Simulation summary

| formula | space group | system | theory | workfunction [eV] |
|---|---|---|---|---|
| C1 Fe2 La2 Si2 (100) surface | C2/m | terminated by La over C | DFT-r2SCAN | 2.4 |
| Cr1 Rh2 Sn1 (112) surface | I4/mmm | terminated by Cr1 Rh2 Sn1 over Cr1 Rh2 Sn1 | DFT-r2SCAN | 4.5 |